Computed values

trigonal SnS₂ (0001)/rhombohedral Sb₂Te₂Se (0001) interface
functional: r2SCAN+rVV10
W_sep: 0.236 J m-2
closest atomic contact across the interface: 3.59 Å
interface dipole Δ: 0.397 eV

Fm-3m PbF2(110) on C2/m BiSe2(100)
functional: r2SCAN+rVV10
W_sep: 0.614 J m-2
closest atomic contact across the interface: 2.33 Å
interface dipole Δ: -0.923 eV

zinc-blende AlSb (111)B/orthorhombic SrCaSi (100) interface, lattice match 2
functional: r2SCAN+rVV10
W_sep: 1.42 J m-2
closest atomic contact across the interface: 2.34 Å
interface dipole Δ: 2.01 eV

I4/mmm SnF4(001) on Cmc21 Sr2Nb2O7(010)
functional: r2SCAN+rVV10
W_sep: 0.178 J m-2
closest atomic contact across the interface: 2.59 Å
interface dipole Δ: 0.112 eV

palmierite-type Sr₃V₂O₈ (01-12)/rhombohedral CaCN₂ (01-12) interface
functional: r2SCAN+rVV10
W_sep: 1.14 J m-2
closest atomic contact across the interface: 2.32 Å
interface dipole Δ: -0.277 eV

body-centered tetragonal In (101)/tetragonal CuAlS₂ (101) interface
functional: r2SCAN+rVV10
remark: this method failed a lab check: work of separation
W_sep: 0.640 J m-2

cubic Ir (111)/orthorhombic Pd₃B (010) interface
functional: r2SCAN+rVV10
W_sep: 3.31 J m-2
closest atomic contact across the interface: 2.60 Å
work function difference (Ir minus Pd₃B): 1.19 eV

Re (0001) on TiO2-terminated cubic perovskite-structured BaTiO₃ (001)
functional: r2SCAN+rVV10
remark: this method failed a lab check: a work of adhesion's change between two substrates
W_sep: 2.05 J m-2
W_adh (upper limit 2 × metal surface energy): 2.05 J m-2
Young's contact angle: 111 °

Fm-3m LiF(100) on Fm-3m LiI(100), fit 2
functional: r2SCAN+rVV10
W_sep: 0.279 J m-2
closest atomic contact across the interface: 1.91 Å
interface dipole Δ: -1.09 eV

P63/mcm Hf5Ge3(0001) on F-43m ZnSe(111)B, fit 3
functional: r2SCAN+rVV10
remark: this method failed a lab check: work of separation
W_sep: 2.45 J m-2

cubic LiBr (110)/rhombohedral KNdTe₂ (10-14) interface
functional: r2SCAN+rVV10
W_sep: 0.375 J m-2
closest atomic contact across the interface: 2.81 Å
interface dipole Δ: 0.0287 eV

Fd-3m La2Sn2O7(100) on Cmc21 K2S3(010)
functional: r2SCAN+rVV10
W_sep: 0.683 J m-2
closest atomic contact across the interface: 2.48 Å
interface dipole Δ: 3.45 eV

tetragonal AgAlS₂ (110)/cubic ZnS (110) interface
functional: r2SCAN+rVV10
W_sep: 0.496 J m-2
closest atomic contact across the interface: 2.35 Å
interface dipole Δ: 0.335 eV

cubic Ge (111)/trigonal La₂O₃ (01-11) interface, lattice match 2
functional: r2SCAN+rVV10
W_sep: 1.50 J m-2
closest atomic contact across the interface: 1.87 Å
interface dipole Δ: 2.28 eV

I4/mmm In(101) on Fd-3m ZnCr2O4(111)
functional: r2SCAN+rVV10
remark: this method failed a lab check: work of separation
W_sep: 1.38 J m-2

cubic CuCl (110)/cubic GaP (110) interface
functional: r2SCAN+rVV10
W_sep: 1.17 J m-2
closest atomic contact across the interface: 2.17 Å
interface dipole Δ: -0.178 eV

cubic ZrN (100)/cubic NbC (100) interface
functional: r2SCAN+rVV10
W_sep: 3.62 J m-2
closest atomic contact across the interface: 2.24 Å
work function difference (ZrN minus NbC): -1.63 eV

Pm-3m YZn(110) on F-43m BeS(110)
functional: r2SCAN+rVV10
remark: this method failed a lab check: work of separation
W_sep: 1.44 J m-2

rutile IrO₂ (100)/cubic CsPbCl₃ (110) interface
functional: r2SCAN+rVV10
remark: this method failed a lab check: work of separation
W_sep: 1.25 J m-2

cubic KCl (100)/triclinic HfZrO₄ (110) [baddeleyite (110)] interface
functional: r2SCAN+rVV10
W_sep: 0.769 J m-2
closest atomic contact across the interface: 2.47 Å
interface dipole Δ: -1.07 eV

cubic Ge (100)/cubic BaSnO₃ (100) interface
functional: r2SCAN+rVV10
W_sep: 1.86 J m-2
closest atomic contact across the interface: 1.95 Å
interface dipole Δ: 0.513 eV

β-PbF₂ (110)/orthorhombic MgB₇ (010) interface
functional: r2SCAN+rVV10
W_sep: 2.10 J m-2
closest atomic contact across the interface: 1.88 Å
interface dipole Δ: -0.605 eV

hexagonal Cd (0001)/orthorhombic MgSiN₂ (010) interface
functional: r2SCAN+rVV10
remark: this method failed a lab check: work of separation
W_sep: 0.702 J m-2

R-3m Y2C(0001) on Fm-3m Th(111)
functional: r2SCAN+rVV10
W_sep: 2.10 J m-2
closest atomic contact across the interface: 3.72 Å
work function difference (Y₂C minus Th): 0.514 eV